Computed values

compound & system & functional & remark & result \\
\hline
gaseous SiMeEt⁻ & doublet, anion of: ethyl(methyl)silicon & ωB97X-D3(BJ) & - & q$_{Hirshfeld}$(Si) -0.37 e; Hirshfeld charge on the CH₃ ligand -0.30 e; total Hirshfeld charge of the C₂H₅ ligand -0.34 e; integrated spin density on the Si atom (Hirshfeld partitioning) 0.80; Hirshfeld spin population on the methyl ligand 0.09; Hirshfeld-integrated spin density on the ethyl moiety 0.11 \\
gaseous SiHCl2I & name: dichloroiodosilane & ωB97X-D3(BJ) & - & q$_{Hirshfeld}$(Si) 0.30 e; q$_{Hirshfeld}$(H) -0.05 e; Hirshfeld charge on each Cl atom -0.10 e; q$_{Hirshfeld}$(I) -0.04 e \\
gaseous HNSi⁻ & doublet, anion of: iminosilylene & ωB97X-D3(BJ) & more diffuse functions might bind the anion more; the ion is at best metastable & q$_{Hirshfeld}$(Si) -0.46 e; q$_{Hirshfeld}$(NH group) -0.54 e; integrated spin density on the Si atom (Hirshfeld partitioning) 0.87; integrated spin density on the NH fragment (Hirshfeld partitioning) 0.13 \\
gaseous SiF3(NMe2)⁺ & doublet, cation of: (dimethylamino)trifluorosilane & ωB97X-D3(BJ) & - & q$_{Hirshfeld}$(Si) 0.73 e; Hirshfeld charge on each F atom -0.13 e; dimethylamido ligand charge (Hirshfeld) 0.67 e; integrated spin density on the Si atom (Hirshfeld partitioning) 0.04; integrated spin density on each F atom (Hirshfeld partitioning) 0.00; NMe2 Hirshfeld spin population 0.94 \\
gaseous Si(allyl)(OMe)3⁺ & doublet, rearranged, cation of: (allyl)trimethoxysilane & ωB97X-D3(BJ) & - & q$_{Hirshfeld}$(Si) 0.58 e; integrated spin density on the Si atom (Hirshfeld partitioning) 0.07 \\
gaseous SiHMe2Cl⁻ & doublet, anion of: chlorodimethylsilane & ωB97X-D3(BJ) & the ion is at best metastable & q$_{Hirshfeld}$(Si) 0.10 e; Hirshfeld charge of the lone H atom attached to the central Si atom -0.15 e; sum of Hirshfeld atomic charges within each CH3 ligand -0.21 e; q$_{Hirshfeld}$(Cl) -0.55 e; integrated spin density on the Si atom (Hirshfeld partitioning) 0.64; Hirshfeld spin density on the terminal H of the central Si atom 0.10 \\
gaseous SiBr(NMe2)2 & name: bromobis(dimethylamido)silicon & ωB97X-D3(BJ) & - & q$_{Hirshfeld}$(Si) 0.29 e; q$_{Hirshfeld}$(Br) -0.16 e; min. Hirshfeld charge, single NMe2 ligand -0.07 e; highest Hirshfeld charge on an NMe2 ligand -0.06 e; integrated spin density on the Si atom (Hirshfeld partitioning) 0.63; integrated spin density on the Br atom (Hirshfeld partitioning) 0.13 \\
gaseous SiCl2(PMe3) & name: dichloro(trimethylphosphine)silicon & ωB97X-D3(BJ) & - & q$_{Hirshfeld}$(Si) 0.03 e; Hirshfeld charge on each Cl atom -0.21 e; Hirshfeld charge on the trimethylphosphine ligand 0.40 e \\
gaseous Si(NMe2)2(OH) & name: bis(dimethylamido)(hydroxo)silicon & ωB97X-D3(BJ) & - & q$_{Hirshfeld}$(Si) 0.34 e; min. Hirshfeld charge, single NMe2 ligand -0.11 e; highest Hirshfeld charge on an NMe2 ligand -0.07 e; Hirshfeld partial charge of the OH fragment -0.16 e; integrated spin density on the Si atom (Hirshfeld partitioning) 0.67; lowest spin population on any dimethylamino ligand from Hirshfeld analysis 0.11 \\
gaseous SiMe3(OPh) & name: trimethyl(phenoxy)silane & ωB97X-D3(BJ) & - & q$_{Hirshfeld}$(Si) 0.44 e; sum of Hirshfeld atomic charges within each CH3 ligand -0.09 e; Hirshfeld charge on the phenoxo ligand -0.19 e \\
gaseous SiH(SH)⁻ & doublet, anion of: hydrido(sulfanyl)silicon & ωB97X-D3(BJ) & - & q$_{Hirshfeld}$(Si) -0.49 e; Hirshfeld charge of the lone H atom attached to the central Si atom -0.16 e; Hirshfeld (stockholder) charge of the sulphanyl (SH) ligand -0.35 e; integrated spin density on the Si atom (Hirshfeld partitioning) 0.85; Hirshfeld spin density on the terminal H of the central Si atom 0.04; Hirshfeld spin population on the sulfanyl ligand 0.11 \\
gaseous SiH & name: silylidyne radical & ωB97X-D3(BJ) & - & q$_{Hirshfeld}$(Si) 0.11 e; q$_{Hirshfeld}$(H) -0.11 e; integrated spin density on the Si atom (Hirshfeld partitioning) 0.96; integrated spin density on the H atom (Hirshfeld partitioning) 0.04 \\
gaseous SiF4(thf) & name: tetrafluoro(tetrahydrofuran)silicon & ωB97X-D3(BJ) & - & q$_{Hirshfeld}$(Si) 0.59 e; minimum Hirshfeld atomic charge q(F) -0.22 e; highest Hirshfeld charge on any F atom -0.19 e; Hirshfeld charge on the tetrahydrofuran ligand 0.20 e \\
gaseous Si(NMe2)(OEt) & name: (dimethylamido)(ethoxo)silicon & ωB97X-D3(BJ) & - & q$_{Hirshfeld}$(Si) 0.20 e; dimethylamido ligand charge (Hirshfeld) -0.06 e; Hirshfeld fragment charge of the ethoxido ligand -0.14 e \\
gaseous SiH3(NsBu2) & name: (di-sec-butylamino)silane (DSBAS) & ωB97X-D3(BJ) & - & q$_{Hirshfeld}$(Si) 0.32 e; Hirshfeld charge on each terminal H atom bonded to the central Si -0.08 e; Hirshfeld charge on the di-sec-butylamido ligand -0.05 e \\
gaseous SiMe2Cl⁻ & singlet, anion of: chlorodimethylsilicon & ωB97X-D3(BJ) & - & q$_{Hirshfeld}$(Si) -0.13 e; sum of Hirshfeld atomic charges within each CH3 ligand -0.26 e; q$_{Hirshfeld}$(Cl) -0.35 e \\